First-principles data

wurtzite GaN doped with 33.3% Lu on the cation sites, (0001) film at -1% biaxial strain, one quasi-random Ga32Lu16N48 cell | r2SCAN+rVV10 | effective coordination number of Ga 4.0 | mean bond length of Ga 1.962 Å | effective coordination number of Lu 4.0 | mean bond length of Lu 2.159 Å | effective coordination number of N 3.7 | mean bond length of N 2.005 Å
regular Si–Si pair bond in the near-interface region of Si4O5N2 on Si(001), 0.1 Å into the amorphous Si4O5N2 from interface 2, total charge 0, reaction: Si-Si + H2 → Si-H + H-Si | r2SCAN (remark: one path at one site in one model; more than one step, with one saddle converged; only H's modes are counted; not checked against measurements) | zero-point correction to the forward barrier (with hydrogen) -0.031 eV | zero-point correction to the forward barrier (with deuterium) -0.022 eV | zero-point correction to the reverse barrier (with hydrogen) -0.147 eV | zero-point correction to the reverse barrier (with deuterium) -0.104 eV | zero-point correction to the reaction energy (with hydrogen) 0.116 eV | zero-point correction to the reaction energy (with deuterium) 0.082 eV
Rh(cod)Cp adsorbed on Rh(111), cod: 1,5-cyclooctadiene | r2SCAN+rVV10//rev-vdW-DF2 (remark: the same calculation in rev-vdW-DF2 missed its lab check; the slab's lower magnetic state isn't used) | formation energy (against Rh(cod)Cp(g)) -1.93 eV | formation energy (against Rh(s), CH4(g) and H2(g)) 13.68 eV
initially bare Si0.5Ge0.5(100), with buckled dimers (p(2×2)), after adsorbing 4.9 HF per nm², removal of one surface atom as SiF3(g), 1.23 nm² cell | RPBE//r2SCAN+rVV10 (remark: not checked against measurements; a rebuilt layer, which a real surface needn't reach; an upper bound; one random arrangement of the alloy) | removal energy (at the easiest site found, with any ligands taken from the surface) 2.75 eV
gaseous RhMe(CO)⁻, doublet, anion of: carbonyl(methyl)rhodium | ωB97X-D3(BJ) | zero-point energy 1.120 eV | lowest harmonic wavenumber 18 cm-1 | highest harmonic wavenumber 3033 cm-1
AlH2I(a) → AlH2(a) + I(a) on IrAl(110)-Al/Ir | rev-vdW-DF2 (remark: this method missed its lab check; the barrier may be far too high, as the path may not begin at the reactant's lowest pose; the saddle is mainly another motion than the bond's breaking) | energy of the transition state relative to the gas-phase reactant -3.01 eV
wet-etch step in which aqueous HF breaks the Si-O bond of SiH(OH)2-OSiH3 (a cluster representing HSQ), 3 further explicit waters, etchant at 1 mol/L, associative path | LC-ωPBE-D3(BJ)/SMD//B3LYP-D4 (remark: this method missed its lab check) | Gibbs energy of the reactant complex relative to the separated reactants (25 °C) 16.0 kJ/mol | Gibbs energy of the first transition state relative to the separated reactants (Si-F forms and H transfer, 25 °C) 58.0 kJ/mol | Gibbs energy of the first intermediate relative to the separated reactants (adduct, 25 °C) 43.1 kJ/mol | Gibbs energy of the second intermediate relative to the separated reactants (adduct, 25 °C) 36.0 kJ/mol | Gibbs energy of the product complex relative to the separated reactants (25 °C) 16.5 kJ/mol
SiF2 adsorbed on monolayer MoS2 (freestanding), coverage 0.72 per nm², intact | RPBE-D3//r2SCAN+rVV10 (remark: not checked against measurements) | adsorption energy (negative if bound) -0.36 eV
SiCl3OC(CH3)(CHC(CH3)(O))(a) fragmentation to acac(a) + SiCl3(a) on (111)-oriented CoSi2 with a terminating layer of Si, acac: acetylacetonate | rev-vdW-DF2 (remark: this method missed its lab check; a lower, chelated state may have been missed; DFT didn't follow the whole path) | activation barrier from the adsorbed reactant 1.41 eV
CH3N(CH2)CH3(a) → CH3N(CH)CH3(a) + H(a) on the Ru(0001) facet | optB88-vdW//rev-vdW-DF2 (remark: not checked against measurements) | reaction energy (each species adsorbed separately) -0.21 eV
Cu2O (Pn-3m), Cl on O's site, charge +1, atom: Cu with 1 O at 1.83 Å and 1 Cl at 2.13 Å, 2.1 Å from the defect | r2SCAN | Bader charge of Cu (ground state) 0.50 e | change in the Bader charge of Cu (from the perfect crystal) -0.05 e
gas-phase dissociative electron attachment e⁻ + Mo(EtCp)2H2 → Mo(EtCp)2H⁻ + H | ωB97M-V//ωB97X-D3(BJ) (remark: not checked against measurements) | thermochemical threshold energy at 0 K 2.15 eV
SiO2/GaN(1-100) interface with a nearby oxygen vacancy, 3.5 Å into the amorphous SiO2 from interface 2, at a site bonded to 2 Si, Fermi level at the VBM of GaN, against O2 molecules | r2SCAN (remark: one site in one model; not checked against measurements) | formation energy (charge +2) 3.24 eV | formation energy (charge +1) 5.19 eV | formation energy (charge 0) 6.18 eV
one Cr atom on free-standing monolayer h-BN with a Stone-Wales defect | RPBE on r2SCAN+rVV10 geometries (remark: the same calculation in r2SCAN+rVV10 missed its lab check; the atom heals the defect; the highest hop lies on one face, not in the crossing) | energy relative to the free atom (at the transition state for passing through) 0.44 eV | energy relative to an adatom on the pristine sheet (at the transition state for passing through) 0.30 eV
Rh adlayer on MnP-structured RhSi(011), Si-terminated, indexed in the b < a < c axis setting, 1.58 nm² cell | optB88-vdW//rev-vdW-DF2 (remark: not checked against measurements; the surface itself rearranges) | mean formation energy per adsorbate (12.6 per nm², against Rh(s)) 0.30 eV | mean formation energy per adsorbate (17.7 per nm², against Rh(s)) 0.29 eV | mean formation energy per adsorbate (20.2 per nm², against Rh(s)) 0.30 eV
tetragonal (P42/nmc) HfO2 with Ti on 6.25% of the cation sites, clamped to the polar phase's (111) plane at +3% biaxial strain, in its own lowest orientation, one quasi-random Hf30Ti2O64 cell | HSE06 on r2SCAN+rVV10 geometries (remark: not checked against measurements; the tetragonal cell is distorted, and is tetragonal only on average) | computed band gap (counting any defect levels) 4.95 eV
clean C54-TiSi2(001), surface Ti atom (bonded to H and 7 Si, and to C and Al of the adsorbate; 0.1 Å above the adsorbate-free surface's top heavy atom) beside intact adsorbed AlMe3, coverage 0.64 per nm² | PBEsol ΔSCF on r2SCAN+rVV10 geometries (remark: its lab check passed, but had no case like this; the thin slab distorts; the surface is metastable, as it has a lower form; a bond of the surface opens) | core-level Ti 2p3/2 binding-energy shift (relative to the substrate's own line) 0.51 eV
polar orthorhombic (Pca21) ZrO2 with Sn on 6.25% of the cation sites and uncompensated vacancies on 3.12% of the O sites, stress-free, one quasi-random Zr30Sn2O62 cell, uniform polarization reversal with the polar and spacer layers swapping roles | PBEsol (remark: the same calculation in r2SCAN+rVV10 missed its lab check; real films switch at far lower fields) | intrinsic coercive field from the path's steepest slope (forward) 8.3 MV/cm | intrinsic coercive field from the path's steepest slope (backward) 3.7 MV/cm
electron-impact ion-pair formation from gas-phase Hf(SiH3)Cl3 giving Hf(SiH3)Cl2⁺ and Cl⁻ | r2SCAN-D4//ωB97X-D3(BJ) (remark: not checked against measurements) | thermochemical threshold energy at 0 K 9.21 eV
Zr3Al (Pm-3m), Zr vacancy | PBEsol (remark: the same calculation in r2SCAN missed its lab check on diffusion in compounds) | migration barrier 1.03 eV | activation energy of diffusion, formation plus migration (stoichiometric crystal at 300 °C) 3.19 eV
amorphous form of InGaZnO4, Ga atom (neighbours O at 1.88, 1.90, 1.95 and 2.01 Å; H at 1.67 Å; nearest metal In at 2.95 Å; 1.67 Å from the defect) at an O vacancy holding two H (charge 0; as two H on metals; the missing O was bonded to 2 In, 1 Ga and 1 Zn; nearest metals Ga at 2.1 Å, In at 2.2 Å, Zn at 2.3 Å, In at 2.5 Å and Zn at 3.2 Å) | r2SCAN ΔSCF (remark: not checked against measurements; a learned potential made the glass) | core-level Ga 2p binding-energy shift (relative to its element's mean in the defect-free film) 0.07 eV
amorphous HfO2 with 6.7 OH per nm², reaction O-H* + Hf(OtBu)4 → O-Hf(OtBu)3* + tBuOH (Hf(OtBu)4 = tetrakis(tert-butoxo)hafnium) at a full inhibitor layer of butylphosphonic acid (bound by BuPO3H2 + OH* → PC4H10O3* + H2O; 3.3 per nm²), less one molecule per cell,, 1.19 nm² cell, gas at 10 Pa | transition-state theory on r2SCAN+rVV10 (remark: not checked against measurements; a surface atom is drawn up, over an unknown barrier; an unconfirmed saddle; crowded by its periodic images; one patch of a glass that a learned potential made; with estimated vibrations) | Arrhenius activation energy of the reaction from the adsorbed state (250 °C) 0.90 eV | log10 of the prefactor of the reaction from the adsorbed state in s⁻¹ (250 °C) 12.3 | log10 of the rate constant of the reaction from the adsorbed state in s⁻¹ (250 °C) 3.6
MoF6 adsorbed on Si-terminated Mo5Si3(110) | r2SCAN+rVV10//rev-vdW-DF2 (remark: the same calculation in rev-vdW-DF2 missed its lab check) | adsorption energy (negative if bound) -2.25 eV | formation energy (against Mo(s), HF(g) and H2(g)) -3.79 eV
hydrogenated amorphous silicon carbide (a-SiC:H, 42 at.% H, Si40C44H60 cell), reaction Si-C + H2 → Si-H + H-C of one molecule with one Si-C bond, at one 1.94 Å bond picked for a low transition state, with the attacked Si bonded to 3 C and 1 Si, and the leaving C to 1 H and 3 Si at angles of 105°, 111° and 112° to the bond, at the transition state | r2SCAN+rVV10 (remark: the glass is a bond-switching model; other bonds change too) | imaginary wavenumber with the rest of the glass held still 1233 cm-1 | distance from the attacked Si to the leaving C 2.31 Å | distance from the attacked Si to the molecule's attacking H 1.69 Å | distance from the molecule's attacking H to the transferred H 0.97 Å | distance from the leaving C to the transferred H 1.55 Å
beta-Si3N4 (P63/m), C on N's site next to interstitial O, in its lowest form at each charge | DD-r2SCAN (remark: its two charges lie on unlike sites or axes; not checked against measurements) | transition level above valence band (+1/0) 1.65 eV | pressure coefficient of the transition level's height above the valence band (+1/0) -49 meV/GPa | pressure coefficient of the transition level's depth below the conduction band (+1/0) 63 meV/GPa
gas-phase EI fragmentation pathway SiI3 + e⁻ → SiI2 + I⁺ + 2e⁻ | CCSD(T)//ωB97X-D3(BJ) (remark: not checked against measurements) | thermochemical threshold energy at 0 K 11.72 eV
C2H2 on Si-terminated Mo3Si(110) | rev-vdW-DF2 (remark: this method missed its lab check) | adsorption energy (negative if bound) -2.30 eV | formation energy (against CH4(g) and H2(g)) 2.21 eV
zinc-blende GaAs, Ga_As defect, charge -1, spin 1/2, about C3v symmetry, nucleus: Ga with 1 Ga at 2.39 Å and 3 As at 2.46 to 2.50 Å, 2.39 Å from the atom with the most spin, mean of 3 alike | HSE06 (remark: rough, as it's sensitive to the k-mesh; the isotropic part lacks core polarization) | principal ⁶⁹Ga hyperfine value (smallest in size) 15.0 MHz | principal ⁶⁹Ga hyperfine value (middle in size) 18.1 MHz | principal ⁶⁹Ga hyperfine value (largest in size) 36.3 MHz
gas-phase dissociative ionization e⁻ + HCOOMe → CH3OCO⁺ + H + 2 e⁻, parent molecule: methyl formate | ωB97M-V//ωB97X-D3(BJ) | thermochemical threshold energy at 0 K 11.53 eV
hydroxylated wurtzite ZnO(0001), with 5.6 bridging OH per nm², surface Zn atom (bonded to 3 O, and to N of the adsorbate; 1.6 Å below the adsorbate-free surface's top heavy atom) beside intact adsorbed aniline, coverage 0.92 per nm² | PBEsol ΔSCF on r2SCAN+rVV10 geometries (remark: the slab has an unscreened polarization field; the slab's own field lowers the top's lines by roughly 0.2 eV against the substrate's; its calibration, in a metal, may not carry over; a bond of the surface opens) | core-level Zn 2p3/2 binding energy (from the vacuum level of the adsorbate-free surface, calibrated to one measured line) 1024.25 eV
antipolar orthorhombic (Pbca) HfO2 with Sc on 12.5% of the cation sites and Ta on 12.5% of the cation sites, stress-free, one quasi-random Hf24Sc4Ta4O64 cell | LDA (remark: not checked against measurements) | energy relative to the polar Pca21 phase -18.5 meV per formula unit
the gas-phase ligand exchange Ni(CH2CHCH2)2 + Si2H6 → NiH(CH2CHCH2) + CH2CHCH2SiH2SiH3 | transition-state theory with Eckart tunneling on ωB97M-V//ωB97X-D3(BJ) (remark: not checked against measurements) | log10 of the rate constant in cm³ molecule⁻¹ s⁻¹ (100 °C, high-pressure limit) -25.6 | log10 of the rate constant in cm³ molecule⁻¹ s⁻¹ (200 °C, high-pressure limit) -22.2 | log10 of the rate constant in cm³ molecule⁻¹ s⁻¹ (300 °C, high-pressure limit) -20.7 | log10 of the rate constant in cm³ molecule⁻¹ s⁻¹ (400 °C, high-pressure limit) -19.8